| formula | case | functional | remark | C44 [GPa] | C55 [GPa] | C66 [GPa] |
|---|---|---|---|---|---|---|
| polar orthorhombic (Pca21) Hf0.5Zr0.5O2 with Se on 1.56% of the anion sites | stress-free, one quasi-random Hf16Zr16O63Se cell, single domain, axis 1 the long one and 3 along the polarization as counted from fluorite | r2SCAN+rVV10 | not checked against measurements | 88 | 91 | 121 |
| polar orthorhombic (Pca21) Hf0.5Zr0.5O2 with Al on 9.38% of the cation sites and V on 9.38% of the cation sites | zero stress, single Hf13Zr13Al3V3O64 SQS, single domain, axis 1 ∥ long axis, axis 3 ∥ P (fluorite reference) | DFT (LDA) | not checked against measurements | 70 | 46 | 89 |
| polar orthorhombic (Pca21) HfO2 with Sc on 6.25% of the cation sites and Mo on 3.12% of the cation sites | stress-free, one quasi-random Hf29Sc2MoO64 cell, single domain, axis 1 the long one and 3 along the polarization as counted from fluorite | DFT-r2SCAN | not checked against measurements | 93 | 86 | 129 |
| polar orthorhombic (Pca21) HfO2 with La on 6.25% of the cation sites and P on 6.25% of the cation sites | zero stress, single Hf28La2P2O64 SQS, single domain, axis 1 ∥ long axis, axis 3 ∥ P (fluorite reference) | r2SCAN+rVV10 | not checked against measurements; the polar phase is strongly distorted | 63 | 45 | 79 |
| polar orthorhombic Hf0.5Zr0.5O2 (space group Pca2_1) with 12.5% of the cations replaced by La and 6.25% of the anions replaced by F | zero stress, single Hf14Zr14La4O60F4 SQS, single domain, axis 1 ∥ long axis, axis 3 ∥ P (fluorite reference) | DFT-r2SCAN | not checked against measurements | 79 | 68 | 95 |
| polar orthorhombic (Pca21) ZrO2 with Ge on 3.12% of the cation sites and Ce on 3.12% of the cation sites | zero stress, single Zr30GeCeO64 SQS, single domain, axis 1 ∥ long axis, axis 3 ∥ P (fluorite reference) | DFT-r2SCAN | not checked against measurements | 79 | 70 | 106 |
| HfO2 (polar orthorhombic, Pca2_1) co-doped with Al on 3.12% and Sc on 3.12% of cation sites, with charge-compensating vacancies on 1.56% of the O sublattice | zero stress, single Hf30AlScO63 SQS, single domain, axis 1 ∥ long axis, axis 3 ∥ P (fluorite reference) | DFT (LDA) | not checked against measurements | 91 | 87 | 133 |